According to TASK, Nb on Hf's site near the interface of monoclinic HfO2(001) on amorphous SiO2 (1.0 Å into the monoclinic HfO2 from interface 2, at a site bonded to 7 O) (remark: one site in one model; shallow levels aren't counted) has a stable charge state with the Fermi level at the VBM of monoclinic HfO2 of 1 e and a thermodynamically stable charge q with E_F at E_C of monoclinic HfO2 of -1 e.